With SevenNet-l3i5 (machine-learned potential), we obtain for NiPdGe (space group No. 129) (remark: without LO-TO splitting) a highest optical phonon frequency at Γ of 283 cm-1.
With PBEsol, we obtain for Au2TaMg (space group No. 47) (remark: without LO-TO splitting) a highest optical phonon frequency at Γ of 241 cm-1.
With r2SCAN, we obtain for GaInCu2Se2S2 (space group No. 42) (-0.75% uniaxial strain along [010]) (remark: without LO-TO splitting) a highest optical phonon frequency at Γ of 329 cm-1.
Calculations on half-Heusler CoMnTe (+3% uniaxial strain along [111]) with r2SCAN (remark: without LO-TO splitting) yield a highest optical phonon frequency at Γ of 239 cm-1.
Calculations on PbCaNa2Br6 (space group No. 146) with PET-OMAD-S (machine-learned potential) (remark: without LO-TO splitting) yield a highest optical phonon frequency at Γ of 183 cm-1.
Calculations on PdCoZr4 (space group No. 123) with EAM (force field) (remark: without LO-TO splitting) yield a highest optical phonon frequency at Γ of 208 cm-1.
With PET-MAD-S 1.6 (machine-learned potential), we obtain for WVTiSi6 (space group No. 42) (remark: without LO-TO splitting) a highest optical phonon frequency at Γ of 414 cm-1.
Calculations on LaSc2Ga2 (space group I4/mmm) with SG4 (remark: without LO-TO splitting) yield a highest optical phonon frequency at Γ of 239 cm-1.
Calculations on RhPSe (space group No. 198) with PBEsol (remark: without LO-TO splitting) yield a highest optical phonon frequency at Γ of 391 cm-1.
Calculations on Sb2O5 (space group No. 15) with PBEsol (remark: without LO-TO splitting) yield a highest optical phonon frequency at Γ of 815 cm-1.
With PET-OMAD-S (machine-learned potential), we obtain for Ir3Nb (space group No. 221) (remark: without LO-TO splitting) a highest optical phonon frequency at Γ of 164 cm-1.
Calculations on ZnCu2Ni (space group No. 225) with PET-OMat-S (machine-learned potential) (remark: without LO-TO splitting) yield a highest optical phonon frequency at Γ of 236 cm-1.